Simulation summary

AlN (Fm-3m) | PBEsol+D3(BJ) (remark: doubtful: it includes the strain energy of another functional's geometry) | energy relative to the wurtzite structure 40.34 meV/atom
Pb3Ge5 (Pm), on the lattice of Sn3Ge5 | MS2 | density of states within about 0.2 eV of the Fermi level 0.438 states/eV per atom
ZnIn2Se4 (I-4), -2% biaxial strain in the (001) plane | GGA-PBE | lattice constant a 5.693 Å | lattice constant c 11.99 Å | density 5.219 g/cm³ | mean distance to the nearest neighbour 2.531 Å | shortest distance from In to its first shell of neighbours 2.627 Å | longest distance from In to its first shell of neighbours 2.637 Å; vs observed: unstrained ZnIn2Se4 (defect chalcopyrite, I-4): a = 5.711, c = 11.42 Å (298 K), density 5.44 g/cm³
CO₂ (P3₂21, trigonal) | MS2 (remark: doubtful: it includes the strain energy of another functional's geometry) | energy of formation -0.7 eV/atom